DFT results

crystal  space group  case  theory  remark  result
Ca2Ti2MnO8  C2/m  +2% biaxial strain in the (001) plane, other dimensions held  DFT (PBEsol)  -  maximum atom-resolved spin moment 2.407 μB; strain energy 8.633 meV/atom; average in-plane stress (tensile positive) 5.625 GPa
hexagonal Mg<sub>2</sub>Ni  -  uniaxially strained by -2% along [0001]  EAM (force field)  doubtful: it relaxed to a cell whose proportions differ from the given one's by over 8%  strain energy 1.309 meV/atom; uniaxial stress (+ tensile, − compressive) -1.093 GPa
alpha-Ta<sub>5</sub>Si<sub>3</sub>  I4/mcm  (001)-plane biaxial strain: +0.5%  DFT (PBE)  -  density of electronic states g(E) within roughly 0.4 eV on either side of the Fermi level 0.355 states/eV per atom
tetragonal ordered EuS<sub>0.5</sub>Te<sub>0.5</sub>  P4/mmm  -  SevenNet-l3i5 (machine-learned potential)  -  single-crystal elastic constant C44 16.87 GPa; Hill-averaged Poisson ratio 0.229; polycrystalline P-wave velocity 3.326 km/s; transverse elastic wave velocity in the polycrystal 1.972 km/s; Debye temperature from elastic wave velocities 207.3 K
orthorhombic HfZrTi<sub>2</sub>O<sub>8</sub>  C222  -  DFT (PBE)  -  calculated band gap E<sub>g</sub> 2.21 eV
rhombohedral Pb<sub>2</sub>ZrTiO<sub>6</sub>  R3m  -  DFT (PBEsol)  -  average volume per atom 13.3 Å^3/atom
tetragonal Au<sub>2</sub>PdSn<sub>2</sub>Sb  P-4m2  using the Au<sub>2</sub>InSn<sub>2</sub>Sb cell parameters  DFT (PBEsol)  doubtful  density of electronic states g(E) within roughly 0.2 eV on either side of the Fermi level 0.460 states/eV per atom
MgGeO2  P3m1  -  DFT (PBEsol)  -  ρ 3.776 g/cm3; average nearest-neighbor distance 2.010 Å; a 3.279 Å; c 18.27 Å; average Ge-site bond length (4 nearest neighbors) 2.268 Å
ordered Ga<sub>0.5</sub>Al<sub>0.5</sub>Te  -  2D form  PBE0@PBE  doubtful  CBM depth below vacuum 3.07 eV
monoclinic ordered Ta<sub>0.75</sub>Nb<sub>0.25</sub>C  C2/m  -  revTPSS  -  density of electronic states g(E) within roughly 0.2 eV on either side of the Fermi level 0.336 states/eV per atom
wurtzite BN  -  uniaxially strained by +2% along [1-100]  PET-OMAD-S (machine-learned potential)  -  strain energy 6.010 meV/atom; uniaxial stress (+ tensile, − compressive) 16.26 GPa
2H-AuAlO2  P63/mmc  +0.5% biaxial strain in the (0001) plane  DFT (PBEsol)  -  CBM effective mass 0.54 m_0